At the transition-state theory on RPBE//r2SCAN+rVV10 level, the etch step Cl2(g) → Cl (on its neighbour Ge) + Cl (on the site's own Ge), with the surface's Ge-Ge (the named bond) parted (the first reaction of Cl2 near the Ge-Ge chain bond of (*Ge)(*GeF)GeF2; once the site has reacted with 1 F2) on Ge(110):F with one F per top Ge (1.36 nm² cell) (remark: r2SCAN+rVV10 missed its lab check on barriers; another bond may react more easily; this method's largest rise lies between other states) shows a log10 of the rate of crossing the barrier in s⁻¹ (from the gas at 1 Torr, per free site, 25 °C) of -7.2, a log10 of the rate of crossing the barrier in s⁻¹ (from the gas at 1 Torr, per free site, 250 °C) of -3.1 and a log10 of the rate of crossing the barrier in s⁻¹ (from the gas at 1 Torr, per free site, 600 °C) of -0.8.